| Crystal | Space group | System | Method | Remark | Result |
|---|---|---|---|---|---|
| Tl$_{2}$LiCrH$_{6}$ (thallium lithium chromium hydride) | P$\bar{3}$m1, trigonal | - | LDA | - | maximum site-projected spin moment 2.666 μ_B |
| InCoF$_{6}$ (indium cobalt fluoride) | R$\bar{3}$, rhombohedral | - | PBEsol+SOC | - | maximum site-projected spin moment 3.099 μ_B; largest absolute orbital contribution to an atom's magnetic moment 0.269 μ_B |
| YCr2AlO6 | R3 | R3 order with 62% unlike pairs | HSEsol | not the ground state | maximum site-projected spin moment 2.615 μ_B |
| MnNiGe (manganese nickel germanide) | P6$_{3}$/mmc, hexagonal | parallel magnetic moments | r2SCAN | - | maximum site-projected spin moment 3.747 μ_B |
| CsRbMnCl$_{4}$Br$_{2}$ | I$\bar{4}$m2, tetragonal | - | PBEsol | - | maximum site-projected spin moment 2.837 μ_B |
| Cu$_{2}$MnSiSSe$_{3}$ | Cm, monoclinic | - | HSE06 | - | maximum site-projected spin moment 4.472 μ_B; median energy of optical excitations 6.269 eV |
| BaFeS$_{2}$O$_{8}$ | P$\bar{3}$m1, trigonal | - | r²SCAN+rVV10 | - | maximum site-projected spin moment 3.608 μ_B |
| BaCo$_{2}$Cl$_{6}$ (barium cobalt chloride) | P$\bar{3}$1m, trigonal | - | r2SCAN | - | maximum site-projected spin moment 2.586 μ_B |